First-principles data

TaP (P-6m2) | vdW-DF-C09 | volume: 15.6 A^3/atom
BaCaTi2O6 (P4/mmm, #123), +2.25% uniaxial strain along [100], other dimensions held | rigid-ion Morse (force field) | strain energy: 4.385 meV atom⁻¹ | axial stress under uniaxial loading (tensile positive): 4.965 GPa
YInAl2N4 (Pmmm, #47), at 7.5 GPa | PBEsol | unit-cell edge length a: 3.147 Å | b-axis length: 4.472 Å | c: 6.198 Å | calculated density: 5.973 g cm⁻³ | average nearest-neighbor distance ⟨dNN⟩: 2.197 Å | minimum distance from Al to its nearest neighbors: 2.192 Å
BaSnHf2O6 (Pmm2, #25), -0.8% biaxial strain in the (001) plane | PBEsol | strain energy: 1.821 meV atom⁻¹ | average in-plane stress (σxx + σyy)/2 (tensile > 0): -2.349 GPa